1. trigonal Pb<sub>2</sub>SnS<sub>2</sub>Se (P-3m1): SevenNet-l3i5 (machine-learned potential) lowest optical phonon at the zone centre (negative if imaginary) -31.23 cm⁻¹
2. monoclinic Au<sub>4</sub>Ag<sub>5</sub>In (C2/m): PBEsol lowest optical phonon at the zone centre (negative if imaginary) 48.58 cm⁻¹
3. orthorhombic FeCo<sub>6</sub>Ga<sub>5</sub> (Cmmm): PBEsol lowest optical phonon at the zone centre (negative if imaginary) 102.7 cm⁻¹
4. tetragonal Hf<sub>5</sub>CoZn<sub>4</sub> (P4/mmm): PBEsol lowest optical phonon at the zone centre (negative if imaginary) 33.02 cm⁻¹
5. Ti4Co3Pd (R-3m): PBEsol lowest optical phonon at the zone centre (negative if imaginary) 55.07 cm⁻¹
6. monoclinic Y<sub>2</sub>NiGe (P2<sub>1</sub>/m): PET-OMat-S (machine-learned potential) lowest optical phonon at the zone centre (negative if imaginary) 80.78 cm⁻¹
7. orthorhombic Pd<sub>8</sub>CuSi<sub>2</sub> (Immm): PET-MAD-S 1.6 (machine-learned potential) lowest optical phonon at the zone centre (negative if imaginary) 71.17 cm⁻¹
8. cubic VIrCoAl (F-43m): SevenNet-0 (machine-learned potential) lowest optical phonon at the zone centre (negative if imaginary) 15.73 cm⁻¹
9. hexagonal YNi<sub>2</sub>Ge (P6<sub>3</sub>/mmc): PBEsol lowest optical phonon at the zone centre (negative if imaginary) 84.76 cm⁻¹
10. BaPdSbO6 (P312): r2SCAN lowest optical phonon at the zone centre (negative if imaginary) 89.79 cm⁻¹
11. tetragonal MgNbZn<sub>2</sub> (P4/mmm): PBEsol lowest optical phonon at the zone centre (negative if imaginary) 132.7 cm⁻¹
12. monoclinic Y<sub>4</sub>N<sub>2</sub>S<sub>2</sub>Se (C2/m): PET-MAD-S 1.6+D3(BJ) (machine-learned potential) lowest optical phonon at the zone centre (negative if imaginary) 101.0 cm⁻¹
13. orthorhombic Sc<sub>2</sub>GaTe (Cmcm): PET-OMat-S (machine-learned potential) lowest optical phonon at the zone centre (negative if imaginary) 55.48 cm⁻¹
14. BaY3Ru (Pmma): PBEsol lowest optical phonon at the zone centre (negative if imaginary) 51.82 cm⁻¹
15. trigonal InSiO<sub>3</sub> (P-31m): PBEsol lowest optical phonon at the zone centre (negative if imaginary) 129.2 cm⁻¹
16. triclinic SrCl<sub>4</sub> (P-1): MACE-MPA-0 (machine-learned potential) lowest optical phonon at the zone centre (negative if imaginary) 34.85 cm⁻¹
17. Ag4Zn5Al (P4/mmm): PBEsol lowest optical phonon at the zone centre (negative if imaginary) 25.02 cm⁻¹
18. Ge2SnTe4 (C2/m): SevenNet-0 (machine-learned potential) lowest optical phonon at the zone centre (negative if imaginary) 20.25 cm⁻¹
19. tetragonal LiBaBi (P4/nmm): PET-OMAD-S (machine-learned potential) lowest optical phonon at the zone centre (negative if imaginary) 49.40 cm⁻¹
20. orthorhombic TaNb<sub>2</sub>Ru<sub>5</sub> (Pbam): PBEsol lowest optical phonon at the zone centre (negative if imaginary) 40.45 cm⁻¹
21. orthorhombic Fe<sub>3</sub>PtNi<sub>2</sub> (Cmmm): MACE-MPA-0 (machine-learned potential) lowest optical phonon at the zone centre (negative if imaginary) 120.7 cm⁻¹
22. tetragonal ScHfSn (P4/nmm): PET-OMat-S (machine-learned potential) lowest optical phonon at the zone centre (negative if imaginary) 84.49 cm⁻¹
23. tetragonal Cs<sub>2</sub>VCl<sub>4</sub>Br<sub>2</sub> (I4/mmm): PBEsol lowest optical phonon at the zone centre (negative if imaginary) 41.46 cm⁻¹
24. orthorhombic ordered Cd<sub>0.8</sub>Zn<sub>0.2</sub>Se<sub>0.4</sub>Te<sub>0.6</sub> (Imm2): Stillinger-Weber (force field) lowest optical phonon at the zone centre (negative if imaginary) 42.14 cm⁻¹
25. Sn2PtS6 (C2/m): MACE-MPA-0+D3(BJ) (machine-learned potential) lowest optical phonon at the zone centre (negative if imaginary) 64.55 cm⁻¹
26. tetragonal Sc<sub>4</sub>CoNi<sub>3</sub> (P4/mmm): PET-OMat-S (machine-learned potential) lowest optical phonon at the zone centre (negative if imaginary) 75.21 cm⁻¹
27. double perovskite La<sub>2</sub>NiTiO<sub>6</sub>: MACE-MPA-0+D3(BJ) (machine-learned potential) lowest optical phonon at the zone centre (negative if imaginary) 79.55 cm⁻¹
28. Pb2CdTe3 (Immm): PBEsol lowest optical phonon at the zone centre (negative if imaginary) -31.66 cm⁻¹
29. hexagonal Zr<sub>3</sub>RhCo<sub>2</sub>Ga<sub>3</sub> (P-62m): PBEsol lowest optical phonon at the zone centre (negative if imaginary) 114.0 cm⁻¹
30. monoclinic Cu<sub>2</sub>HfS<sub>2</sub>Se (C2/m): PBEsol lowest optical phonon at the zone centre (negative if imaginary) 45.08 cm⁻¹
31. orthorhombic MgScGa (Pnma): PET-OMAD-S (machine-learned potential) lowest optical phonon at the zone centre (negative if imaginary) 72.50 cm⁻¹
32. hexagonal LaScO<sub>3</sub> (lanthanum scandium oxide) (P-6m2): MACE-MPA-0 (machine-learned potential) lowest optical phonon at the zone centre (negative if imaginary) 128.2 cm⁻¹